{"formula": "GeSiC", "sg": "No. 46", "xc": "DFT-LDA", "electronic density of states near the Fermi level (within about 0.2 eV) [states/eV per atom]": 0.384}
{"formula": "C20H13Br2Sb", "sg": "No. 2", "xc": "PET-OMat-S+D3(BJ) (machine-learned potential)", "remark": "doubtful: it relaxed to a cell whose proportions differ from the given one's by over 8%", "G_VRH [GPa]": 5.84, "VRH Young's modulus [GPa]": 14.82, "Hill-averaged Poisson ratio": 0.269}